Simulation summary

formula; space group; system; functional; remark; result
PbHgSSe; Pmm2; at 4.5 GPa; PBE+D3; -; calculated band gap 0.0 eV
Pb₂F₂ClBr; P4mm; +3% [100] uniaxial strain; PET-MAD-S 1.6 (machine-learned potential); -; "strain energy per atom 3.078 meV atom⁻¹; uniaxial stress (tension positive) 1.492 GPa"
Pb2GaSbO6; P4/mmm; -; vdW-DF-cx; doubtful: the gap is so narrow that the bands may be inverted; hole effective mass (harmonic mean over directions) 1.574 m_e
Y₂In₃N₅; R3̄m; -; PBEsol; doubtful; hole effective mass (harmonic mean over directions) 0.691 m_e
Zn3CdSn2O8; Pm; -; PBEsol0; -; calculated band gap 2.9 eV
CdFeO2; Pmmm; -; LDA+U; -; net magnetic moment μ 0.0 Bohr magnetons per atom
ordered ZnSe₀.₂₅Te₀.₇₅; R3m; -1.5% [0001] uniaxial strain; PBE; -; "strain energy per atom 1.599 meV atom⁻¹; uniaxial stress (tension positive) -1.153 GPa"
ordered SnS₀.₇₅Se₁.₂₅; Cm; -; LDA; doubtful; hole effective mass (harmonic mean over directions) 0.688 m_e